Simulation summary

When SnGe2 (C2/m) is calculated with r2SCAN, the closest contact distance among atoms other than hydrogen is 2.465 Å.

When SiGe (C2) is calculated with HSE06, the closest contact distance among atoms other than hydrogen is 2.357 Å.